Simulation summary

The etch step (*O)Si(OH)3 + H2O(g) + H2O(g) → *OH + H2O(g) + Si(OH)4(g) (H2O breaking the last Si-O back bond, with a second H2O as the proton's relay; once the site has reacted with 1 H2O) on a-SiO2 surface, OH coverage 4.1 nm⁻² (site with one Si atom initially bonded to four O atoms (1.61, 1.62, 1.63, 1.64 Å), 1.45 nm² surface cell) was studied in HSE06-D3(BJ)//r2SCAN+rVV10 (remark: not checked against measurements; one patch of a glass that a learned potential made; one site of one small amorphous model; the surface is metastable, as it has a lower form), where its E_coads of both molecules before reaction (negative if bound) equals -1.31 eV, its net reaction energy including product desorption, relative to the separated reactants equals 0.84 eV, its overall reaction energy at the most favorable site found, separated reactants to separated products equals 0.77 eV, its energy of reaction from the isolated reactants to the adsorbed products, without desorption equals -0.88 eV and its energy required to desorb both product molecules into the gas phase equals 1.72 eV.